Simulation summary

With HSE06@PBE, we obtain for a slab model of the (100) surface of ordered Mg0.5Zn0.5F2 (t_film ≈ 13 Å, surface ∥ parent {110}_tet, Cl replacing the outermost F) an ionization potential (IP) of 7.90 eV.
Calculations on WTiO4 in Cmmm, orthorhombic with LDA yield a near-Fermi-level density of states (DOS, window half-width ≈ 0.2 eV) of 0.622 states/eV per atom.
With PBEsol, we obtain for a Mg dopant on a Ga site (Mg_Ga) (next to 4 Sb) in In2Ga4P3Sb3 in Pmm2, orthorhombic (substituted fraction x = 1/8) an a of 4.042 Å, a unit-cell edge length b of 13.01 Å, a lattice parameter c of 5.871 Å, an average of the 4 shortest interatomic distances from the doping site of 2.714 Å and a volume change per atom of -0.022 %.
With PBE, we obtain for a neutral Sb-site vacancy (V_Sb) (9-fold site) in Hf2GaSb3 in P-4m2, tetragonal (24-atom supercell, elemental reference states) (remark: doubtful: it includes the strain energy of another functional's geometry) a ΔE_f of 2.74 eV.
With HSE06, we obtain for ordered HgS0.5Se0.5(11-20) in P3m1, trigonal (4.3 Å thick film) an electron affinity χ of 3.76 eV.
With r²SCAN, we obtain for ScCd3(0001) in P63/mmc, hexagonal (12.0 Å thick film) a work function Φ of 3.92 eV.
With r²SCAN, we obtain for a 2D sheet of In6Te3Se2S (remark: doubtful) an ionization potential (IP) of 5.85 eV.
With WC, we obtain for CaAg(001) in Cmcm, orthorhombic (9.4 Å thick film) a work function Φ of 3.17 eV.